Computed values

Calculations on trigonal Mg5Fe2O8 (space group P-3m1) with r²SCAN yield a total magnetic moment per atom of 0.00 μB per atom.
With r²SCAN+rVV10, we obtain for TcClF3 (space group P42/mnm) a total magnetic moment per atom of 0.00 μB per atom.
With r²SCAN, we obtain for orthorhombic Nb2V10Au3Hg (space group Fmm2) (remark: the magnetic order is undecided) a total magnetic moment per atom of 0.00 μB per atom.
Calculations on monoclinic BaHgGe2O6 (space group P2_1/c) with r²SCAN yield a total magnetic moment per atom of 0.00 μB per atom.
Calculations on cubic double perovskite Ba2BiSbO6 with r²SCAN yield a total magnetic moment per atom of 0.00 μB per atom.
With r²SCAN, we obtain for cubic Sc48AgZn7Ga8C16 (space group Fm-3m) a total magnetic moment per atom of 0.04 μB per atom.
Calculations on monoclinic LaAgMgSe3 (space group C2/m) with r²SCAN+rVV10 yield a total magnetic moment per atom of 0.00 μB per atom.
With r²SCAN+rVV10, we obtain for Al2Sn3N4 (space group R3m) a total magnetic moment per atom of 0.00 μB per atom.
Calculations on trigonal disilver selenide (Ag2Se) (space group P-3m1) with r²SCAN+D4 yield a total magnetic moment per atom of 0.00 μB per atom.
Calculations on tetragonal Ca5MnBi2N2 (space group P4/mmm) with r²SCAN+rVV10 yield a total magnetic moment per atom of 0.00 μB per atom.
With r²SCAN, we obtain for tetragonal Rh4O3 (space group P-4m2) (remark: the magnetic order is undecided) a total magnetic moment per atom of 0.02 μB per atom.
Calculations on rhombohedral ZrPt3 (space group R-3m) with MS2 yield a total magnetic moment per atom of 0.00 μB per atom.